| crystal | symmetry | case | functional | VBM depth below vacuum [eV] |
|---|---|---|---|---|
| half-Heusler BiCoZr | - | (110) surface plane, terminated by BiCoZr over BiCoZr, from the bulk band edges | DFT-r2SCAN | 4.22 |
| MgSe$_2$Zn | P3m1 | (10-10) surface plane, terminated by MgSe over ZnSe, from the bulk band edges | r2SCAN+rVV10 | 5.89 |
| Ga2GeO4 | Ama2 | (010) surface, ending in half a plane of O over Ge, from the bulk band edges | DFT-HSE06 | 8.28 |
| Bi2Si3O9 | P63/m | (10-11) surface, ending in SiO over O, from the bulk band edges | DFT-HSE06 | 6.48 |
| Cd$_2$HgTe$_3$ | Cc | (010) surface plane, terminated by HgCdTe$_2$ over Cd$_2$Te$_2$, from the bulk band edges | r2SCAN+rVV10 | 5.40 |
| O$_3$V | C2/m | (001) surface plane, terminated by O over O, from the bulk band edges | DFT-HSE06 | 8.62 |
| O$_2$Te | C2/c | (110) surface plane, terminated by O over Te, from the bulk band edges | DFT-HSE06 | 6.26 |
| F$_3$O$_2$Re | P2$_1$/c | (100) surface plane, terminated by F over O, from the bulk band edges | r2SCAN+rVV10 | 9.47 |
| GaO$_3$Sc | C2/c | (100) surface plane, terminated by Ga over O, from the bulk band edges | DFT-r2SCAN | 7.93 |
| GeSc$_2$Te$_4$ | C2/m | (20-1) surface plane, terminated by Te over Sc, from the bulk band edges | r2SCAN+rVV10 | 4.94 |
| Bi$_2$O$_6$Se | Ccce | (111) surface plane, terminated by O over 2 Bi, from the bulk band edges | DFT-r2SCAN | 6.42 |
| Ba$_5$Bi$_2$O$_{11}$ | C2 | (001) surface plane, terminated by a half-occupied layer of O over Ba, O and O, from the bulk band edges | DFT-HSE06 | 3.98 |